{"formula": "gaseous LaCl2(C2H4)", "case": "name: dichloro(ethylene)lanthanum", "xc": "ωB97M-V//ωB97X-D3(BJ)", "remark": "not checked against measurements", "adiabatic ionisation energy [eV]": 6.10}
{"formula": "hexagonal La2O3", "sg": "P-3m1", "case": "interstitial Si", "xc": "r2SCAN", "Q_Bader(Si), q = +4 [e]": 3.27, "Q_Bader(Si), q = +2 [e]": 1.90, "Q_Bader(Si), q = 0 [e]": 0.79}
{"formula": "amorphous SiO2 surface with an OH density of 4.1 nm⁻²", "case": "reaction O-H* + MoO2Br2 → O-MoO2Br* + HBr at a full inhibitor layer of bis(dimethylamino)dimethylsilane (bound by SiMe2(NMe2)2 + H* → SiC4H12N* + C2H7N; 2.1 per nm²), cell footprint 1.45 nm²", "xc": "r2SCAN+rVV10", "remark": "an unconfirmed saddle; one patch of a glass that a learned potential made; the slab has a lower form", "Bader atomic charge of the O atom taking part in the reaction, at the transition state [e]": -1.45, "Bader atomic charge of the H atom taking part in the reaction, at the transition state [e]": 0.36, "Bader atomic charge of the Mo atom taking part in the reaction, at the transition state [e]": 2.52, "Bader atomic charge of the Br atom taking part in the reaction, at the transition state [e]": -0.41}
{"formula": "gas-phase reaction Li(hfac) → Li + hfac", "case": "hfac: hexafluoroacetylacetonato", "xc": "a collision-limit estimate on PBE0-D3(BJ)", "remark": "not checked against measurements", "upper-limit estimate of log10(k_∞ / s⁻¹) at T = 200 °C": -39.5, "upper-limit estimate of log10(k_∞ / s⁻¹) at T = 300 °C": -29.6, "upper-limit estimate of log10(k_∞ / s⁻¹) at T = 400 °C": -22.6}
{"formula": "M-phase (P21/c) ZrO2 (001) film with 6 layers of metal ions and vacuum on both sides", "case": "bare slab subjected to a biaxial strain of -1.5%", "xc": "PBEsol on r2SCAN+rVV10 geometries", "remark": "not checked against measurements", "surface energy per unit area (mean of both faces, relative to the equally strained crystal) [J m-2]": 1.49, "energy with respect to strain-free monoclinic bulk (P21/c) [meV per cation]": 417.8, "relative energy of the identically strained bulk counterpart (unstrained monoclinic P21/c bulk taken as zero) [meV per cation]": 13.8, "abs(E_vac(top face) − E_vac(bottom face)) [eV]": 0.00}
{"formula": "H2S adsorbed on W(110), with half a layer of O in threefold hollows (2×1)", "case": "coverage 0.88 per nm², intact", "xc": "rev-vdW-DF2", "remark": "not checked against measurements; at best metastable, as a reacted form is lower in r2SCAN+rVV10", "adsorbate binding energy E_b (more negative = stronger binding) [eV]": -0.71}
{"formula": "amorphous InGaZnO4 of low density (5.53 g/cm³)", "case": "O atom (neighbours Zn at 2.01 Å (which has 4 O), Zn at 2.10 Å (4 O), In at 2.13 Å (4 O), In at 2.28 Å (6 O); 2.85 Å from the defect) at an O vacancy (charge 0; the missing O was bonded to 1 In, 1 Ga and 2 Zn; nearest metals Ga at 1.6 Å, Zn at 1.8 Å, In at 2.2 Å, Zn at 2.6 Å and Ga at 3.5 Å)", "xc": "LAK on r2SCAN geometries", "remark": "such values missed their lab check; a learned potential made the glass", "C_Q (e²qQ/h) of ¹⁷O [MHz]": 2.10, "EFG tensor asymmetry": 0.51}
{"formula": "AlN(0001) surface terminated by NH2 on three quarters of the top Al and by NH3 on the remaining quarter", "case": "reaction N-H* + MoO2Br2 → N-MoO2Br* + HBr, cell footprint 1.00 nm²", "xc": "optB88-vdW//r2SCAN+rVV10", "remark": "not checked against measurements; the polar slab has an unscreened field", "reaction energy between isolated reactants and isolated products [eV]": 0.25}